Task: estimate the DFT (PBE) result for tantalum dioxyfluoride (P4/mmm, No. 123) (-1.2% uniaxial strain along [001]).
Answer: E(ε) − E(0) 2.618 meV per atom and uniaxial normal stress (compression negative) -4.170 GPa

Task: estimate the GFN1-xTB (tight binding) result for ordered Si0.125Ge0.875 (Pmm2, No. 25) (+1% biaxial strain in the (001) plane, other dimensions held).
Answer: E(ε) − E(0) 2.151 meV per atom and average in-plane normal stress (+ tensile, − compressive) 1.478 GPa